Computed values

When a (0 0 1)-oriented Na₂Be₂O₃ surface [P2₁/c, No. 14] (12.3 Å film) is calculated with r²SCAN+D3(BJ), the specific surface energy is 1.19 J/m².
When a (101̄0)-oriented Ti₂HfCN₂ surface [P3̄m1, No. 164] (5.4 Å film) is calculated with SevenNet-l3i5 (machine-learned potential), the specific surface energy is 2.59 J/m².
When the (100) surface of TiNiSi2 [Pmn21] (5.7 Å film) is calculated with r2SCAN meta-GGA (remark: doubtful: it includes the strain energy of another functional's geometry), the specific surface energy is 1.51 J/m².
We ran MACE-MPA-0 (machine-learned potential) on a (112̄0)-oriented Ga₂AlAs₂Sb surface [P3m1, No. 156] (4.1 Å film) and found that its specific surface energy is 0.47 J/m².
We ran PET-OMAD-S (machine-learned potential) on a (1 0 0)-oriented ordered Sn₀.₅Si₀.₅O₂ surface [I4̄, No. 82] (10.5 Å film) and found that its specific surface energy is 0.63 J/m².
When a (1 0 0)-oriented ordered In₀.₄Ga₀.₆As surface [C2, No. 5] (18.5 Å film) is calculated with AM05 (remark: doubtful: it includes the strain energy of another functional's geometry), the specific surface energy is 0.79 J/m².
We ran DFT (PBEsol) on a (101̄0)-oriented wurtzite cadmium selenide surface (3.8 Å film) (remark: doubtful: it includes the strain energy of another functional's geometry) and found that its specific surface energy is 0.27 J/m².
We ran DFT (PBE) on a (0 1 0)-oriented titanium aluminide surface [C2/m, No. 12] (10.2 Å film) (remark: doubtful: it includes the strain energy of another functional's geometry) and found that its specific surface energy is 1.95 J/m².